rev-vdW-DF2 run on Al(CH₃CH(CH₂)CH₃)2Br adsorbed on Al-terminated D0₂₃-ZrAl₃(110) (remark: some starts fell apart, so it may be short-lived) finished: longest C-C bond length within the adsorbate = 1.55 Å
DFT-HSE06 run on N dangling bond (backed by two Si) with added F near the interface of Si₃N₄ on the polar faces of GaN, amorphous Si₃N₄ on GaN(0001) (Ga face), interface no. 1, 5.4 Å from the interface into the Si₃N₄ (remark: one site in one model; the glass itself may hold the carrier; a lower structure may be missing; the passivant doesn't stay bonded at the defect; the defect moves or rebonds away from this site; a nearby site is lower; a lower state of another sort isn't counted; this method missed its lab check) finished: transition level above valence band of GaN (0/-1) = 0.57 eV